Formula & Symmetry & Theory & Remark & Result \\
\hline
hexagonal CoBa3N3 & P6_3/m & DFT-r2SCAN & - & mean Bader basin volume (Ba) 29.9 Å³; mean Bader basin volume (Co) 14.7 Å³; mean Bader basin volume (N) 18.4 Å³ \\
Zr3PdCu2 & P4/mmm & DFT-r2SCAN & - & plasma frequency 3.74 eV; rms Fermi velocity 3.63 ×10⁵ m/s; resistivity times mean free path 13.6 ×10⁻¹⁶ Ω m²; lowest plasma frequency 2.85 eV; highest plasma frequency 4.12 eV; resistivity times mean free path along best axis 11.8 ×10⁻¹⁶ Ω m² \\
tetragonal GaZnPt2 & P4/mmm & DFT-r2SCAN & - & interband ε2 (3 eV) 13; interband ε2 (5 eV) 6.4 \\
trigonal Sn2Mg2LaCa & P-3m1 & DFT-r2SCAN & - & permittivity at 633 nm (ε1) 5.9; permittivity at 633 nm (ε2) 19 \\
trigonal SnGa5Ac3O14 & P321 & DFT-r2SCAN & - & electrons per atom (filled shells, O 2p) 4.9; band centre from the valence band top (filled shells, O 2p) -1.66 eV \\
orthorhombic Bi3NaO4Br2 & Amm2 & DFT-r2SCAN & - & calculated least direct gap with spin-orbit coupling 2.77 eV \\
testibiopalladite (PdSbTe) & - & DFT-r2SCAN & metallic, and in good metals electrons carry most of the heat & electronic thermal conductivity by Wiedemann Franz at 300 K 25 W/(m K); bulk over shear modulus 2.39; longitudinal sound speed 4.03 km/s; transverse sound speed 2.09 km/s; mean sound speed 2.34 km/s; Debye temperature 241 K; minimum lattice thermal conductivity 0.55 W/(m K) \\
monoclinic Au3SiP7 & P2_1/m & DFT-r2SCAN & - & volume 18.2 Å³/atom \\